## α-quartz SiO2 (P3221), As on Si's site next to F on O's site, charge +1, spin 1/2, about C1 symmetry, nucleus: O with 1 Si at 1.67 Å and 1 As at 1.71 Å, 1.71 Å from the atom with the most spin
DD-PBE0 on HSE06 geometries results
remark: this charge is never the stable one
isotropic ¹⁷O hyperfine coupling a: -28.7 MHz
axial ¹⁷O hyperfine coupling b (A∥ = a + 2b): -29.9 MHz
quadrupole coupling eQVzz/h of ¹⁷O: -8.19 MHz
net spin on the atom (in its Voronoi cell): 0.155 electrons

## amorphous InGaZnO4, Ga atom (bonded to 4 O; 3.28 Å from the defect) at interstitial H (charge -1; as a hydroxyl; nearest metals Zn at 2.3 Å, Zn at 2.5 Å, Zn at 2.6 Å, In at 2.7 Å and Ga at 3.3 Å)
LAK on r2SCAN geometries results
remark: such values missed their lab check; a learned potential made the glass; it may ionize in a larger cell; metals trap two of the electrons, and in HSE06 such forms are almost never as stable as charge +1
quadrupole coupling C_Q of ⁷¹Ga: -17.2 MHz